HISS run on A-type lanthanum sesquioxide, substitutional Zn impurity at the La site, total spin moment of 3 μB in the +2 charge state and 2 μB in the +1 charge state (remark: the same atoms are lower as another defect; the spin is unsure; such values missed their lab check) finished: relaxation energy (charge +2, from the geometry of charge +1) = 1.10 eV, Huang Rhys factor (charge +2, from the geometry of charge +1) = 40, effective phonon energy (charge +2, along the +2/+1 configuration coordinate) = 23 meV, relaxation energy (charge +1, from the geometry of charge +2) = 1.21 eV, Huang Rhys factor (charge +1, from the geometry of charge +2) = 41, effective phonon energy (charge +1, along the +2/+1 configuration coordinate) = 25 meV
r²SCAN run on heavily doped GaAs (F-43m) with 3.12% substitution of Ga by Mg ([Mg] = 6.9×10²⁰ cm⁻³), regularly spaced neutral dopants, constrained to the pristine r2SCAN cell (remark: the same calculation in HSE06 missed its lab check) finished: change from spin-orbit coupling in the optical effective mass (undoped host with as many holes in rigid bands) = 23 %
LDA run on anatase TiO2 with 1 Ga for Ti and 1 Cl for O in 16 formula units, lowest arrangement found, stress-free, space group P1, the ideal anatase cell's axes a ≤ b, single domain at 0 K and fixed strain (remark: the same calculation in r2SCAN+rVV10 missed its lab check; the cell is polar, so this may be a frozen ferroelectric's response) finished: permittivity between fields of ±1 MV/cm (along b) = 54.8, polarization induced by 1 MV/cm (along b, in the stiffer sense) = 4.51 μC/cm², energy density stored at 1 MV/cm (along b, in the stiffer sense) = 2.23 J/cm³, polarization induced by 1 MV/cm (along b, in the softer sense) = 5.01 μC/cm², energy density stored at 1 MV/cm (along b, in the softer sense) = 2.59 J/cm³
ωB97M-V with measured sublimation enthalpies and rev-vdW-DF2's formation energy of the solid run on reaction Co(Me-amd)2(g) + 2 SiH3CH3(g) → CoSi2(s) + 2 CH3NC(CH3)NCH2(g) + C2H4(g) + 5 H2(g), Me-amd: N,N'-dimethylacetamidinate (remark: this method missed its lab check) finished: reaction enthalpy at 298 K = 1.61 eV
r²SCAN+rVV10 run on trisilylamine adsorbed on bare W(110), coverage 0.88 per nm², reacted: split into Si3NH8 (on W) and H (on W), 1 Si-H bond opened (remark: this method missed its lab check; other products may be lower) finished: reactive adsorption energy from the gas (negative if exothermic) = -7.31 eV
r²SCAN run on amorphous Ga-Zn mixed oxide with a molar Ga-to-Zn ratio of 5:1, O atom (neighbours Ga at 1.85 Å (which has 5 O), Ga at 1.87 Å (2 O), Ga at 1.96 Å (6 O); 2.94 Å from the defect) at an O vacancy holding one H (charge 0; as H on metal; the missing O was bonded to 3 Ga; nearest metals Ga at 1.6 Å, Ga at 1.8 Å, Ga at 2.3 Å, Ga at 3.4 Å and Ga at 3.5 Å) (remark: not checked against measurements; a learned potential made the glass; this form is never the stable one in HSE06) finished: isotropic ¹⁷O hyperfine coupling = -54.7 MHz, principal ¹⁷O hyperfine value (smallest in size) = -44.9 MHz, principal ¹⁷O hyperfine value (middle in size) = -45.5 MHz, principal ¹⁷O hyperfine value (largest in size) = -73.7 MHz
r²SCAN + T-matrix and Boltzmann transport run on wurtzite gallium mononitride, substitutional Pb impurity at the Ga site, q = +1, n_def = 1 × 10²⁰ cm⁻³, no scattering by free carriers (remark: this method missed its lab check on dopants that give free carriers; the defect's scattering is probably a little low) finished: mean phonon-defect scattering rate from the force-constant change alone (1 THz) = 0.016 ns⁻¹, mean phonon-defect scattering rate from the force-constant change alone (1.5 THz) = 0.097 ns⁻¹, mean phonon-defect scattering rate from the force-constant change alone (2 THz) = 0.36 ns⁻¹, mean phonon-defect scattering rate from the force-constant change alone (3 THz) = 3.1 ns⁻¹, mean phonon-defect scattering rate from the force-constant change alone (4 THz) = 37 ns⁻¹, mean phonon-defect scattering rate from the force-constant change alone (6 THz) = 21 ns⁻¹
PBEsol run on single Mo adatom on a pseudomorphic two-layer Nb film on Mo(110) (remark: the same calculation in r2SCAN+rVV10 missed its lab check on metal adatoms; the added element's arrangement is assumed) finished: adsorption energy from the free atom (negative if bound) = -4.892 eV